Formula  System  Theory  Remark  Segregation energy ΔE_seg (zero for Y at the film centre, negative = more stable) [eV per Y]
a free-standing (101) film of 6 cation layers cut from tetragonal (P42/nmc) Hf0.5Zr0.5O2  indexed on a 3.6 × 3.6 × 5.2 Å cell, Hf and Zr in alternate planes, 1×2 cell, bare, doped with 2 Y for Hf and 1 O vacancy per 90 Å² cell, dopants in the outermost cation layer at the face with the lower vacuum level before doping  one-shot HSE06 on r²SCAN+rVV10 orbitals and geometries  the same calculation in r2SCAN+rVV10 missed its lab check; the doped film is only metastable  -0.770